First-principles data

LuScO3 in C2/m by DFT (PBE) => ⟨dNN⟩ (Sc site, 4-fold coordination) 2.099 Å
InScAlN3 in P21 by DFT (PBEsol) => ⟨dNN⟩ (Sc site, 4-fold coordination) 2.096 Å
ScGaAlN3 in Cc, no. 9 by DFT (PBEsol) => ⟨dNN⟩ (Sc site, 4-fold coordination) 2.103 Å
In2Ga3Sc3N8 in Pm by DFT (r2SCAN) => ⟨dNN⟩ (Sc site, 4-fold coordination) 2.101 Å